First-principles data

* Hf2Zr3NbN6 (space group P4mm): PET-OMat-S (machine-learned potential) shear modulus (VRH average) 128.7 GPa, Young's modulus E in the Hill approximation 330.2 GPa, stiffness matrix element C11 429.4 GPa, stiffness matrix element C12 224.3 GPa, stiffness matrix element C13 120.2 GPa, stiffness matrix element C33 500.4 GPa